{"compound": "zirconium mercury selenide ZrHgSe₂", "space_group": "R-3m", "method": "r2SCAN", "formation energy [eV/atom]": -1.16}
{"compound": "lanthanum lithium copper silicide La₂LiCuSi₂", "space_group": "P-6m2", "method": "r²SCAN+D4", "formation energy [eV/atom]": -0.62}